Simulation summary

When a neutral chlorine-on-phosphorus antisite defect in hexagonal Ba2TlPCl2 [P-6m2, hexagonal] (24-atom simulation cell, with respect to the elemental phases) is calculated with PBEsol, the formation energy is -2.91 eV.

When CaCuSb [P63/mmc] is calculated with LDA, the density of states within about 0.4 eV of the Fermi level is 0.166 states/eV per atom.